First-principles data

We ran r²SCAN+rVV10 on amorphous germanium-antimony-tellurium-sulfur (23 at.% Ge, 20 at.% Sb, 19 at.% Te and 38 at.% S) (remark: a learned potential made the glass; this method failed its lab check; its conductivities tend to be low) and found that its Allen-Feldman thermal conductivity (600 K) is 0.167 W/(m K).
We ran r²SCAN+rVV10 on amorphous Al$_{17.4}$Si$_{13}$Ti$_{4.1}$Ba$_{2.6}$O$_{62.9}$ (remark: a learned potential made the glass; this method failed its lab check; its conductivities tend to be low) and found that its Allen-Feldman thermal conductivity (100 K) is 0.434 W/(m K), its Allen-Feldman thermal conductivity (150 K) is 0.627 W/(m K), its Allen-Feldman thermal conductivity (200 K) is 0.765 W/(m K), its Allen-Feldman thermal conductivity (250 K) is 0.866 W/(m K), its Allen-Feldman thermal conductivity (400 K) is 1.04 W/(m K) and its Allen-Feldman thermal conductivity (500 K) is 1.10 W/(m K).
When amorphous Al$_{20.9}$B$_{15.8}$Si$_{2.8}$O$_{60.6}$ is calculated with r²SCAN+rVV10 (remark: a learned potential made the glass; this method failed its lab check; its conductivities tend to be low), the Allen-Feldman thermal conductivity (100 K) is 0.425 W/(m K), the Allen-Feldman thermal conductivity (150 K) is 0.624 W/(m K), the Allen-Feldman thermal conductivity (200 K) is 0.772 W/(m K), the Allen-Feldman thermal conductivity (250 K) is 0.881 W/(m K), the Allen-Feldman thermal conductivity (400 K) is 1.07 W/(m K) and the Allen-Feldman thermal conductivity (500 K) is 1.14 W/(m K).
We ran r²SCAN+rVV10 on amorphous Si$_{24.5}$Ti$_{5.4}$Al$_{4.1}$O$_{66}$ (remark: a learned potential made the glass; this method failed its lab check; its conductivities tend to be low) and found that its Allen-Feldman thermal conductivity (600 K) is 1.09 W/(m K).
We ran r²SCAN+rVV10 on amorphous Si$_{0.358}$C$_{0.42}$N$_{0.222}$:H (19 at.% H, ρ = 2.584 g/cm³) (remark: a learned potential made the glass; this method failed its lab check; its conductivities tend to be low) and found that its Allen-Feldman thermal conductivity (100 K) is 0.462 W/(m K), its Allen-Feldman thermal conductivity (150 K) is 0.743 W/(m K), its Allen-Feldman thermal conductivity (200 K) is 0.951 W/(m K), its Allen-Feldman thermal conductivity (250 K) is 1.10 W/(m K), its Allen-Feldman thermal conductivity (400 K) is 1.35 W/(m K) and its Allen-Feldman thermal conductivity (500 K) is 1.43 W/(m K).
When amorphous Si$_{12.7}$Al$_{12.4}$Hf$_{10.3}$O$_{64.6}$ is calculated with r²SCAN+rVV10 (remark: a learned potential made the glass; this method failed its lab check; its conductivities tend to be low), the Allen-Feldman thermal conductivity (100 K) is 0.355 W/(m K), the Allen-Feldman thermal conductivity (150 K) is 0.514 W/(m K), the Allen-Feldman thermal conductivity (200 K) is 0.633 W/(m K), the Allen-Feldman thermal conductivity (250 K) is 0.721 W/(m K), the Allen-Feldman thermal conductivity (400 K) is 0.874 W/(m K) and the Allen-Feldman thermal conductivity (500 K) is 0.926 W/(m K).
We ran r²SCAN+rVV10 on amorphous Hf41Si32Al27 oxide (remark: a learned potential made the glass; this method failed its lab check; its conductivities tend to be low) and found that its Allen-Feldman thermal conductivity (600 K) is 0.849 W/(m K).
When amorphous Sb42Ge23Te35 is calculated with r²SCAN+rVV10 (remark: a learned potential made the glass; this method failed its lab check; its conductivities tend to be low), the Allen-Feldman thermal conductivity (100 K) is 0.148 W/(m K), the Allen-Feldman thermal conductivity (150 K) is 0.154 W/(m K), the Allen-Feldman thermal conductivity (200 K) is 0.156 W/(m K), the Allen-Feldman thermal conductivity (250 K) is 0.157 W/(m K), the Allen-Feldman thermal conductivity (400 K) is 0.158 W/(m K) and the Allen-Feldman thermal conductivity (500 K) is 0.158 W/(m K).
When amorphous Ga$_{24.5}$In$_6$Zn$_{5.2}$Si$_{4.4}$O$_{59.8}$ is calculated with r²SCAN+rVV10 (remark: a learned potential made the glass; this method failed its lab check; its conductivities tend to be low), the Allen-Feldman thermal conductivity (100 K) is 0.438 W/(m K), the Allen-Feldman thermal conductivity (150 K) is 0.571 W/(m K), the Allen-Feldman thermal conductivity (200 K) is 0.657 W/(m K), the Allen-Feldman thermal conductivity (250 K) is 0.715 W/(m K), the Allen-Feldman thermal conductivity (400 K) is 0.807 W/(m K) and the Allen-Feldman thermal conductivity (500 K) is 0.836 W/(m K).
We ran r²SCAN+rVV10 on amorphous Zn77In13Si10 oxide (remark: a learned potential made the glass; this method failed its lab check; its conductivities tend to be low) and found that its Allen-Feldman thermal conductivity (600 K) is 0.781 W/(m K).
We ran r²SCAN+rVV10 on amorphous Ge18Te82 (remark: a learned potential made the glass; this method failed its lab check; its conductivities tend to be low) and found that its Allen-Feldman thermal conductivity (600 K) is 0.127 W/(m K).
When amorphous Zn$_{26.7}$In$_{14.4}$W$_{2.6}$O$_{56.2}$ is calculated with r²SCAN+rVV10 (remark: a learned potential made the glass; this method failed its lab check; its conductivities tend to be low), the Allen-Feldman thermal conductivity (100 K) is 0.439 W/(m K), the Allen-Feldman thermal conductivity (150 K) is 0.564 W/(m K), the Allen-Feldman thermal conductivity (200 K) is 0.648 W/(m K), the Allen-Feldman thermal conductivity (250 K) is 0.704 W/(m K), the Allen-Feldman thermal conductivity (400 K) is 0.789 W/(m K) and the Allen-Feldman thermal conductivity (500 K) is 0.814 W/(m K).